Benchmark for La3Rh4Pb13 (Pm-3n)

Band gap
- calculated, r2SCAN meta-GGA: 0.00 eV
- expt.: 0 eV (Pr3Rh4Sn13 type, cP40, a metal, no gap)